crystal	symmetry	system	functional	remark	result
zinc-blende GaAs	F4̄3m	Cd_Ga center, charge -1, no free-carrier scattering, 1e20 defects/cm³	HSE06 (partly with r2SCAN force constants) + T-matrix and Boltzmann transport	the same calculation in r2SCAN missed its lab check on dopants that give free carriers; the defect's scattering is probably a little low	lattice thermal conductivity at 300 K (with only the defect's force-constant change) 33.8 W/(m K)
4H-SiC	P6₃mc	Ni_C center, 4H polytype, quasi-cubic (k) C site, charge +2, Ni relaxed off the site, like an interstitial beside a vacancy, no free-carrier scattering, 1e20 defects/cm³, averaged over directions	HSE06 (partly with r2SCAN force constants) + T-matrix and Boltzmann transport	the same calculation in r2SCAN missed its lab check on dopants that give free carriers; from a small supercell, whose images affect the defect strongly	lattice thermal conductivity at 300 K (with only the defect's mass change) 243 W/(m K)
zinc-blende BP	-	W_B center, charge -1, no free-carrier scattering, 1e20 defects/cm³	HSE06 (partly with r2SCAN force constants) + T-matrix and Boltzmann transport	the same calculation in r2SCAN missed its lab check on dopants that give free carriers; from a small supercell, whose images affect the defect strongly	lattice thermal conductivity at 300 K (free paths limited by boundaries to 20 nm) 25.7 W/(m K); lattice thermal conductivity at 300 K (free paths limited by boundaries to 100 nm) 53.2 W/(m K); lattice thermal conductivity at 300 K (free paths limited by boundaries to 1000 nm) 78.9 W/(m K)
β-Ga₂O₃	-	Cl_O center, threefold (two octahedral Ga neighbors) O site, charge +1, no free-carrier scattering, 1e20 defects/cm³, averaged over directions	r2SCAN + T-matrix and Boltzmann transport	this method missed its lab check on dopants that give free carriers	lattice thermal conductivity at 300 K (with only the defect's mass change) 18.5 W/(m K)
diamond (C)	-	Ge_C center, neutral	HSE06 (partly with r2SCAN force constants) + T-matrix and Boltzmann transport	the same calculation in r2SCAN missed its lab check; rough, as it's largely extrapolated to long waves	lattice thermal conductivity at 300 K (1e21 defects/cm³) 190 W/(m K)
cubic GaP	-	Siᵢ center, charge +2, no free-carrier scattering, 1e20 defects/cm³	HSE06 (partly with r2SCAN force constants) + T-matrix and Boltzmann transport	the same calculation in r2SCAN missed its lab check on dopants that give free carriers; the defect's scattering is probably a little low; from a small supercell, whose images affect the defect strongly	lattice thermal conductivity at 300 K (with only the defect's force-constant change, as if it had no mass) 63.7 W/(m K)
wurtzite AlN	P63mc	Mo on Al's site, charge +3, no free-carrier scattering, 1e20 defects/cm³, averaged over directions	PBEsol (partly with r2SCAN force constants) + T-matrix and Boltzmann transport	the same calculation in r2SCAN missed its lab check on dopants that give free carriers; the defect's scattering is probably a little low; from a small supercell, whose images affect the defect strongly	lattice thermal conductivity at 300 K (free paths limited by boundaries to 20 nm) 23.5 W/(m K); lattice thermal conductivity at 300 K (free paths limited by boundaries to 100 nm) 42.3 W/(m K); lattice thermal conductivity at 300 K (free paths limited by boundaries to 1000 nm) 66.3 W/(m K)
GaInZnO₄	R3m	Y_Ga center, ordered model, neutral, averaged over directions	HSE06 (partly with r2SCAN force constants) + T-matrix and Boltzmann transport	the same calculation in r2SCAN missed its lab check; the real, disordered material conducts heat much less well	lattice thermal conductivity at 300 K (1e17 defects/cm³) 25.4 W/(m K); lattice thermal conductivity at 300 K (1e18 defects/cm³) 25.4 W/(m K); lattice thermal conductivity at 300 K (1e19 defects/cm³) 25.1 W/(m K); lattice thermal conductivity at 300 K (1e20 defects/cm³) 23.0 W/(m K); lattice thermal conductivity at 300 K (1e21 defects/cm³) 16.7 W/(m K)